With r2SCAN, we obtain for YCo$_{3}$Ge$_{2}$ [P6/mmm] a density of electronic states at ε$_{F}$ of 0.39 per eV per atom. Calculations on LaAtBr [Cmcm] with r²SCAN+rVV10 yield a density of electronic states at ε$_{F}$ of 0.34 per eV per atom. Calculations on Mn$_{3}$Fe$_{5}$ [Pmm2] with r2SCAN yield a density of electronic states at ε$_{F}$ of 0.76 per eV per atom. Calculations on BaAu$_{4}$Ge$_{3}$ [P4/mmm] with r2SCAN yield a density of electronic states at ε$_{F}$ of 0.41 per eV per atom. With r2SCAN, we obtain for HfTiMnRh [P4mm] a density of electronic states at ε$_{F}$ of 0.19 per eV per atom. Calculations on Mo$_{2}$CoNi$_{6}$ [C2/m] with r2SCAN yield a density of electronic states at ε$_{F}$ of 0.99 per eV per atom. Calculations on YRuSb2 [P4/nmm] with r2SCAN yield a density of electronic states at ε$_{F}$ of 0.32 per eV per atom. With r2SCAN, we obtain for La$_{2}$NiCu$_{3}$Sb$_{4}$ [P$\bar{4}$m2] a density of electronic states at ε$_{F}$ of 0.24 per eV per atom. Calculations on LaMg$_{9}$Ag$_{2}$ [I4$_{1}$/amd] with r2SCAN yield a density of electronic states at ε$_{F}$ of 0.41 per eV per atom. With r2SCAN, we obtain for MgCu$_{2}$In [Fm$\bar{3}$m] a density of electronic states at ε$_{F}$ of 0.20 per eV per atom. With r2SCAN, we obtain for Ni$_{4}$Zn$_{3}$ [R$\bar{3}$] a density of electronic states at ε$_{F}$ of 0.61 per eV per atom. Calculations on Sr$_{2}$PdPt$_{3}$Ge$_{4}$ [P$\bar{4}$m2] with r2SCAN yield a density of electronic states at ε$_{F}$ of 0.43 per eV per atom.